{"compound": "interstitial N atom beneath the ScSi(010) surface with Sc termination", "system": "c < a < b setting, N coverage 1.7 nm⁻², lowest-energy site at depth ≤ 2.15 Å", "method": "rev-vdW-DF2", "height of N above the clean surface's top atoms [Å]": -2.35, "distance from N to the nearest Si [Å]": 1.73, "distance from N to the nearest Sc [Å]": 2.08, "Bader charge of N [e]": -1.95}
{"compound": "subsurface interstitial N under the Si-terminated NiSi2(111) surface", "system": "the most weakly bound atom of an adsorbed layer of 5.9 N atoms/nm² (3 per cell), with the others left on the surface, most stable site up to 2.58 Å deep", "method": "rev-vdW-DF2", "remark": "the layer reconstructs the surface, and other reconstructions may be lower", "height of N above the clean surface's top atoms [Å]": -2.22, "distance from N to the nearest Si [Å]": 1.78, "distance from N to the nearest Ni [Å]": 2.02, "distance from N to the nearest other N of the layer [Å]": 2.87, "Bader charge of N [e]": -2.08}
{"compound": "subsurface interstitial N under the Si/Ti-terminated Ti5Si3(0001) surface", "system": "the most weakly bound atom of an adsorbed layer of 4.2 N atoms/nm² (2 per cell), with the others left on the surface, most stable site 2.15 to 4.3 Å deep", "method": "rev-vdW-DF2", "height of N above the clean surface's top atoms [Å]": -3.88, "distance from N to the nearest Ti [Å]": 2.14, "distance from N to the nearest other N of the layer [Å]": 4.60, "Bader charge of N [e]": -1.71}
{"compound": "Al-terminated RuAl(100) with N at the transition state for inward diffusion", "system": "N adlayer at 5.6 atoms nm⁻², 4 per cell, its weakest-bound atom between the most stable site no deeper than 2.15 Å and the most stable site 2.15–4.3 Å deep, other adatoms left on the surface", "method": "rev-vdW-DF2", "height of N above the clean surface's top atoms [Å]": -4.74, "distance from N to the nearest Al [Å]": 1.80, "distance from N to the nearest Ru [Å]": 1.84, "distance from N to the nearest other N of the layer [Å]": 5.80, "Bader charge of N [e]": -1.40}
{"compound": "interstitial N atom beneath the NiAl(100) surface with Al termination", "system": "1.5 nitrogen atoms per nm², in the most stable of the sites lying up to 2.15 Å under the surface", "method": "rev-vdW-DF2", "height of N above the clean surface's top atoms [Å]": -1.60, "distance from N to the nearest Al [Å]": 1.91, "distance from N to the nearest Ni [Å]": 1.98, "Bader charge of N [e]": -2.19}